DFT results

LDA predicts that tetragonal HfSnS4 [I4_1/a] (remark: doubtful: it includes the strain energy of another functional's geometry) has a formation energy of -0.99 eV atom⁻¹. PBE predicts that monoclinic KSbO2 [C2/c] (remark: doubtful: it includes the strain energy of another functional's geometry) has a formation energy of -1.37 eV atom⁻¹. PBEsol predicts that monoclinic SnGe2C3 [Cc] (P1 order) has a formation energy of 0.53 eV atom⁻¹. PBEsol predicts that trigonal YbSiCO [P3m1] has a formation energy of -0.25 eV atom⁻¹. PBE gives tetragonal ZnLa4HgSe8 [I-4] a formation energy of -1.50 eV atom⁻¹. AM05 predicts that monoclinic Ta3NiSi4 [Pm] has a formation energy of -0.44 eV atom⁻¹. PBE gives orthorhombic ordered Ta0.25Nb0.75P [Pmm2] (remark: doubtful: it includes the strain energy of another functional's geometry) a formation energy of -0.77 eV atom⁻¹. r2SCAN predicts that orthorhombic Cs2Tl2Br3Cl3 [Fmm2] has a formation energy of -1.48 eV atom⁻¹.